an extra H atom in amorphous Ru37Ta37N26, in one cell, at the most stable site, with nearby atoms Ru 1.74, Ru 1.75, Ta 2.17 Å away by r²SCAN (remark: a learned potential made the glass) => Bader charge of H -0.26 e, rough partial volume of H 2.0 Å³, largest displacement of a host atom (one of Ru) 0.17 Å
one H substituting for O in amorphous In-W-Zn oxide (In:W:Zn = 3:1:2), q = 0, d(H–Zn) = 1.86 Å, d(H–In) = 1.89 Å, d_min(H···O) = 2.53 Å by r²SCAN (remark: a learned potential made the glass) => Bader charge of H -0.41 e
one H substituting for O in amorphous Al-Sn-Zn oxide (Al:Sn:Zn = 1:2:4), q = 0, d(H–Al) = 1.65 Å, d(H–Zn) = 1.85 Å, d_min(H···O) = 2.59 Å by r²SCAN (remark: a learned potential made the glass) => Bader charge of H -0.70 e